DFT results

* RuW₂Te₄ (ruthenium tungsten telluride) [No. 1]: r2SCAN+rVV10 bulk modulus B 48 GPa
* Rb₅F₆ (rubidium fluoride) [No. 12]: DFT-r2SCAN F 2p PDOS at EF (states/eV/F atom) 1.97
* ErFe4Ge2 [Pnnm]: DFT-r2SCAN local magnetic moment on Er excluding 4f moments -0.10 Bohr magnetons, local magnetic moment on Ge excluding 4f moments -0.05 Bohr magnetons
* RbPrS₂ (rubidium praseodymium sulfide) [No. 166]: r2SCAN+rVV10 mean Bader charge on rubidium atoms 0.80 e, mean Bader charge on praseodymium atoms 1.97 e, mean Bader charge on sulfur atoms -1.39 e
* intermetallic LiGdSn [No. 186]: DFT-r2SCAN absolute value of the spin moment μS at the Gd site (SOC included) 7.17 Bohr magnetons
* KB21H18 [C2]: DFT-r2SCAN mh* (∥ b) 11 m0, hole mass along the a-axis 18 m0
* intermetallic Fe₃Ni₄Pt [No. 51]: DFT-r2SCAN formation enthalpy -0.1 eV atom⁻¹
* KMgScS₃ (potassium magnesium scandium sulfide) [No. 11]: DFT-HSE06 calculated smallest direct gap 3.26 eV, calculated Eg (with SOC) 3.26 eV
* PtGe₂Te₂S₂ [No. 12]: r2SCAN+rVV10 formation enthalpy -0.3 eV atom⁻¹
* Zr3InN [C2/m]: DFT-r2SCAN V/N 19 Å³ per atom
* Li₄CoPtO₆ (lithium cobalt platinum oxide) [No. 5]: r2SCAN+U magnetic moment on the cobalt atom 1.11 Bohr magnetons
* Tl₄As (thallium arsenide) [No. 125]: r2SCAN+rVV10 formation enthalpy 0.0 eV atom⁻¹